{"formula": "bare Mo(110)", "case": "reaction Si(nPr)Cl3 → SiC3H7* + Cl* + Cl* + Cl* (in which further bonds part too; Si(nPr)Cl3 = trichloro(propyl)silane), 1.12 nm² cell, gas at 10 Pa", "xc": "transition-state theory on optB88-vdW//r2SCAN+rVV10", "remark": "r2SCAN+rVV10 missed its lab check on sticking probabilities; an upper limit; no saddle was found", "log10 of the reaction probability per collision (250 °C)": 0.0}
{"formula": "vapor-phase conversion of WBr5 and CH3 into WBr4 and CH3Br by an abstraction mechanism", "xc": "transition-state theory with Eckart tunneling on ωB97M-V//ωB97X-D3(BJ)", "remark": "not checked against measurements; overstated, as the saddle lies below the reactants; strong spin-orbit coupling is left out", "log10 of the reaction probability per collision (100 °C, high-pressure limit)": -3.8, "log10 of the reaction probability per collision (200 °C, high-pressure limit)": -3.8, "log10 of the reaction probability per collision (300 °C, high-pressure limit)": -3.7, "log10 of the reaction probability per collision (400 °C, high-pressure limit)": -3.6}
{"formula": "OH-covered Cu2O(100) (5.6 bridging OH per nm²), a model for native Cu oxide", "case": "reaction O-H* + MoCl5 → O-MoCl4* + HCl at a full inhibitor layer of butylphosphonic acid (bound by BuPO3H2 + OH* → PC4H10O3* + H2O; 5.6 per nm²), less one molecule per cell,, 1.43 nm² cell, gas at 10 Pa", "xc": "transition-state theory on r2SCAN+rVV10", "remark": "not checked against measurements; a higher saddle may lie on the way; a surface atom is drawn up, over an unknown barrier; an unconfirmed saddle; the reference layer relaxed to a lower form; with estimated vibrations", "log10 of the reaction probability per collision (400 °C)": -8.2}
{"formula": "bare TiN(100) slab", "case": "reaction Ru(tmm)(CO)3 → Ru(tmm)(CO)2* + CO* (Ru(tmm)(CO)3 = tricarbonyl(trimethylenemethane)ruthenium) at a full inhibitor layer of pivalic acid (bound by tBuCOOH → C5H9O2* + ½ H2; 3.9 per nm²), 1.78 nm² cell, gas at 10 Pa", "xc": "transition-state theory on optB88-vdW//r2SCAN+rVV10", "remark": "not checked against measurements; from a constrained structure, not a true saddle; the reference layer relaxed to a lower form; with estimated vibrations", "log10 of the reaction probability per collision (250 °C)": -58.8}
{"formula": "a-MoO3 with 4.1 OH/nm² (Mo native oxide model)", "case": "reaction Ru(chd)(CO)3 → Ru(chd)(CO)2* + CO (Ru(chd)(CO)3 = tricarbonyl(1,3-cyclohexadiene)ruthenium), 1.46 nm² cell, gas at 10 Pa", "xc": "transition-state theory on rev-vdW-DF2//r2SCAN+rVV10", "remark": "this method missed its lab check on sticking probabilities; from a constrained structure, not a true saddle; one patch of a glass that a learned potential made; with estimated vibrations", "log10 of the reaction probability per collision (250 °C)": -7.9}
{"formula": "hydroxylated monoclinic ZrO2(-111) facet bearing 4.5 bridging OH groups per square nanometer", "case": "reaction O-H* + Mo(NtBu)2(NMe2)2 → O-Mo(NtBu)2(NMe2)* + HNMe2 (Mo(NtBu)2(NMe2)2 = bis(tert-butylimido)bis(dimethylamido)molybdenum), 1.33 nm² cell, gas at 10 Pa", "xc": "transition-state theory on ωB97M-V//r2SCAN+rVV10", "remark": "r2SCAN+rVV10 missed its lab check on sticking probabilities; a lower path may exist", "log10 of the reaction probability per collision (250 °C)": 0.0}
{"formula": "metathesis reaction MoCl5 + Zn(C2H5)2 → Mo(C2H5)Cl4 + Zn(C2H5)Cl in the gas phase", "xc": "transition-state theory with Eckart tunneling on ωB97M-V//ωB97X-D3(BJ)", "remark": "not checked against measurements; overstated, as the saddle lies below the reactants", "log10 of the reaction probability per collision (100 °C, high-pressure limit)": -4.0, "log10 of the reaction probability per collision (200 °C, high-pressure limit)": -4.6, "log10 of the reaction probability per collision (300 °C, high-pressure limit)": -4.9, "log10 of the reaction probability per collision (400 °C, high-pressure limit)": -5.2}
{"formula": "pristine Ru(0001)", "case": "reaction Hf(NO3)4 → HfN4O12* (with its ring open) at a full inhibitor layer of bis(dimethylamino)dimethylsilane (bound by SiMe2(NMe2)2 → SiC6H17N2* + ½ H2; 1.9 per nm²), less one molecule per cell,, 1.57 nm² cell, gas at 10 Pa", "xc": "transition-state theory on optB88-vdW//r2SCAN+rVV10", "remark": "not checked against measurements; an upper limit; with estimated vibrations", "log10 of the reaction probability per collision (250 °C)": 0.0}